First-principles data

With r2SCAN+U, we obtain for tetragonal Sr2Pb2ErCu3O8 (P4/mmm) a number of electrons in occupied 6s states per Pb atom of 1.8, a VBM-referenced center of mass of the occupied Pb 6s partial DOS of -6.65 eV, a number of electrons in occupied 6p states per Pb atom of 1.2, a VBM-referenced center of mass of the occupied Pb 6p partial DOS of -3.30 eV, a number of electrons in occupied 5d states per Er atom of 1.2 and a VBM-referenced center of mass of the occupied Er 5d partial DOS of -3.85 eV.
Calculations on Cs2LiAsO4 (Cmc21) with r2SCAN yield a number of electrons in occupied 5p states per Cs atom of 5.9, a VBM-referenced center of mass of the occupied Cs 5p partial DOS of -6.49 eV, a number of electrons in occupied 4s states per As atom of 0.5, a VBM-referenced center of mass of the occupied As 4s partial DOS of -7.42 eV, a number of electrons in occupied 4p states per As atom of 1.2 and a VBM-referenced center of mass of the occupied As 4p partial DOS of -3.71 eV.